Cu3Au-type Pt3Ge / DFT (PBEsol) / transport spin polarization (negative if minority spins dominate): 0.0 %
La2Zn5Sn (Cmcm) / r2SCAN+rVV10 / transport spin polarization (negative if minority spins dominate): 0.0 % / v_F (rms): 3.50 10⁵ m/s / ω_p,min over all directions: 2.01 eV / electron mean free path–resistivity product λρ_0: 27.0 10⁻¹⁶ Ω m² / ρλ along the best axis: 18.5 10⁻¹⁶ Ω m² / product of bulk resistivity and mean free path along the least favourable axis: 43.1 10⁻¹⁶ Ω m²
rhombohedral Cs6InPb8 (R-3) / r2SCAN+rVV10 / transport spin polarization (negative if minority spins dominate): 0.0 % / v_F (rms): 4.54 10⁵ m/s / ω_p,min over all directions: 0.48 eV / electron mean free path–resistivity product λρ_0: 48.7 10⁻¹⁶ Ω m² / ρλ along the best axis: 17.1 10⁻¹⁶ Ω m² / product of bulk resistivity and mean free path along the least favourable axis: 631.4 10⁻¹⁶ Ω m²
NaRe2O6 (Fm-3m) / DFT (r2SCAN) / transport spin polarization (negative if minority spins dominate): 0.0 % / ω_p,min over all directions: 5.89 eV / largest principal plasma frequency: 5.89 eV / electron mean free path–resistivity product λρ_0: 11.5 10⁻¹⁶ Ω m² / ρλ along the best axis: 11.5 10⁻¹⁶ Ω m² / product of bulk resistivity and mean free path along the least favourable axis: 11.5 10⁻¹⁶ Ω m²
triclinic Rb2Au2Cl5 (P-1) / DFT (r2SCAN) / transport spin polarization (negative if minority spins dominate): 0.0 % / ω_p,min over all directions: 0.01 eV / largest r2SCAN plasma frequency ω_p over all directions: 3.65 eV / electron mean free path–resistivity product λρ_0: 116.1 10⁻¹⁶ Ω m² / ρλ along the best axis: 38.7 10⁻¹⁶ Ω m² / v_F (rms): 10.53 10⁵ m/s
tetragonal Ta2NbO3 (P4/mmm) / DFT (r2SCAN) / transport spin polarization (negative if minority spins dominate): 0.0 % / ω_p,min over all directions: 5.09 eV / largest principal plasma frequency: 5.36 eV / electron mean free path–resistivity product λρ_0: 12.6 10⁻¹⁶ Ω m² / ρλ along the best axis: 12.4 10⁻¹⁶ Ω m² / product of bulk resistivity and mean free path along the least favourable axis: 13.0 10⁻¹⁶ Ω m²
cubic ScB12 / DFT (r2SCAN) / transport spin polarization (negative if minority spins dominate): 0.0 % / ω_p,min over all directions: 5.20 eV / largest principal plasma frequency: 5.20 eV / electron mean free path–resistivity product λρ_0: 18.2 10⁻¹⁶ Ω m² / ρλ along the best axis: 18.2 10⁻¹⁶ Ω m² / product of bulk resistivity and mean free path along the least favourable axis: 18.2 10⁻¹⁶ Ω m²
hexagonal Y2Zn3Si (P6/mmm) / r2SCAN+rVV10 / transport spin polarization (negative if minority spins dominate): 0.0 % / v_F (rms): 5.20 10⁵ m/s / ω_p,min over all directions: 3.68 eV / electron mean free path–resistivity product λρ_0: 14.9 10⁻¹⁶ Ω m² / ρλ along the best axis: 9.3 10⁻¹⁶ Ω m² / product of bulk resistivity and mean free path along the least favourable axis: 21.4 10⁻¹⁶ Ω m²
Ca3Zn2Ga2 (C2/m) / r2SCAN+rVV10 / transport spin polarization (negative if minority spins dominate): 0.0 % / v_F (rms): 4.01 10⁵ m/s / ω_p,min over all directions: 1.74 eV / electron mean free path–resistivity product λρ_0: 29.4 10⁻¹⁶ Ω m² / ρλ along the best axis: 20.9 10⁻¹⁶ Ω m² / product of bulk resistivity and mean free path along the least favourable axis: 66.3 10⁻¹⁶ Ω m²
orthorhombic NdSb2 (Cmce) / r2SCAN+rVV10 / transport spin polarization (negative if minority spins dominate): 0.0 % / v_F (rms): 7.17 10⁵ m/s / ω_p,min over all directions: 1.02 eV / electron mean free path–resistivity product λρ_0: 33.9 10⁻¹⁶ Ω m² / ρλ along the best axis: 18.0 10⁻¹⁶ Ω m² / product of bulk resistivity and mean free path along the least favourable axis: 252.7 10⁻¹⁶ Ω m²
trigonal CaY3ScSi3 (P-31m) / DFT (PBEsol) / transport spin polarization (negative if minority spins dominate): 0.0 %
LiHg3 (P63/mmc) / r2SCAN+rVV10 / transport spin polarization (negative if minority spins dominate): 0.0 % / v_F (rms): 11.75 10⁵ m/s / ω_p,min over all directions: 6.27 eV / electron mean free path–resistivity product λρ_0: 12.8 10⁻¹⁶ Ω m² / ρλ along the best axis: 10.1 10⁻¹⁶ Ω m² / product of bulk resistivity and mean free path along the least favourable axis: 14.8 10⁻¹⁶ Ω m²
trigonal Pt2B (P-3m1) / r2SCAN+rVV10 / transport spin polarization (negative if minority spins dominate): 0.0 % / v_F (rms): 9.13 10⁵ m/s / ω_p,min over all directions: 6.85 eV / electron mean free path–resistivity product λρ_0: 9.2 10⁻¹⁶ Ω m² / ρλ along the best axis: 8.2 10⁻¹⁶ Ω m² / product of bulk resistivity and mean free path along the least favourable axis: 9.9 10⁻¹⁶ Ω m²
hexagonal CuS / r2SCAN+rVV10 / transport spin polarization (negative if minority spins dominate): 0.0 % / v_F (rms): 5.28 10⁵ m/s / ω_p,min over all directions: 1.51 eV / electron mean free path–resistivity product λρ_0: 21.7 10⁻¹⁶ Ω m² / ρλ along the best axis: 15.5 10⁻¹⁶ Ω m² / product of bulk resistivity and mean free path along the least favourable axis: 108.4 10⁻¹⁶ Ω m²
cubic La4Pt3 (I-43d) / DFT (r2SCAN) / transport spin polarization (negative if minority spins dominate): 0.0 % / ω_p,min over all directions: 1.99 eV / largest principal plasma frequency: 1.99 eV / electron mean free path–resistivity product λρ_0: 27.1 10⁻¹⁶ Ω m² / ρλ along the best axis: 27.1 10⁻¹⁶ Ω m² / product of bulk resistivity and mean free path along the least favourable axis: 27.1 10⁻¹⁶ Ω m²
RaSn3 (P63/mmc) / DFT (r2SCAN) / transport spin polarization (negative if minority spins dominate): 0.0 %
KPdH4 (Cmmm) / r2SCAN+rVV10 / transport spin polarization (negative if minority spins dominate): 0.0 % / Fermi velocity: 5.70 10⁵ m/s / ω_p,min over all directions: 1.23 eV / electron mean free path–resistivity product λρ_0: 71.8 10⁻¹⁶ Ω m² / ρλ along the best axis: 42.2 10⁻¹⁶ Ω m² / product of bulk resistivity and mean free path along the least favourable axis: 139.8 10⁻¹⁶ Ω m²
orthorhombic Y3Ge3H2 (Cmcm) / r2SCAN+rVV10 / transport spin polarization (negative if minority spins dominate): 0.0 % / v_F (rms): 3.67 10⁵ m/s / ω_p,min over all directions: 1.38 eV / electron mean free path–resistivity product λρ_0: 31.3 10⁻¹⁶ Ω m² / ρλ along the best axis: 15.4 10⁻¹⁶ Ω m² / product of bulk resistivity and mean free path along the least favourable axis: 104.2 10⁻¹⁶ Ω m²
orthorhombic Rh4ZnB3 (Pmmm) / DFT (r2SCAN) / transport spin polarization (negative if minority spins dominate): 0.0 % / ω_p,min over all directions: 3.56 eV / largest principal plasma frequency: 5.65 eV / electron mean free path–resistivity product λρ_0: 13.5 10⁻¹⁶ Ω m² / ρλ along the best axis: 9.6 10⁻¹⁶ Ω m² / product of bulk resistivity and mean free path along the least favourable axis: 28.5 10⁻¹⁶ Ω m²
hexagonal Ta3AsSe3 (P63/m) / DFT (PBEsol) / transport spin polarization (negative if minority spins dominate): 0.0 % / maximum-to-minimum plasma frequency ratio: 1.72
orthorhombic Ca3Ge3H2 (Cmcm) / r2SCAN+rVV10 / transport spin polarization (negative if minority spins dominate): 0.0 % / v_F (rms): 5.96 10⁵ m/s / ω_p,min over all directions: 1.00 eV / electron mean free path–resistivity product λρ_0: 31.9 10⁻¹⁶ Ω m² / ρλ along the best axis: 20.7 10⁻¹⁶ Ω m² / product of bulk resistivity and mean free path along the least favourable axis: 267.1 10⁻¹⁶ Ω m²
trigonal La2PI2 (P-3m1) / DFT (r2SCAN) / transport spin polarization (negative if minority spins dominate): 0.0 % / ω_p,min over all directions: 0.47 eV / largest principal plasma frequency: 3.29 eV / electron mean free path–resistivity product λρ_0: 36.4 10⁻¹⁶ Ω m² / ρλ along the best axis: 24.5 10⁻¹⁶ Ω m² / v_F (rms): 5.35 10⁵ m/s
orthorhombic Ca3Rh2Ge3 (Cmcm) / DFT (PBEsol) / transport spin polarization (negative if minority spins dominate): 0.0 %
tetragonal BaCu3Te3 (P4/nmm) / DFT (r2SCAN) / transport spin polarization (negative if minority spins dominate): 0.0 % / ω_p,min over all directions: 0.41 eV / largest principal plasma frequency: 4.31 eV / electron mean free path–resistivity product λρ_0: 50.6 10⁻¹⁶ Ω m² / ρλ along the best axis: 34.2 10⁻¹⁶ Ω m² / Fermi velocity: 11.27 10⁵ m/s